Simulation summary

[DFT (LDA)] tetragonal Pd3Zn (P4/mmm, tetragonal): formation energy = -0.34 eV atom⁻¹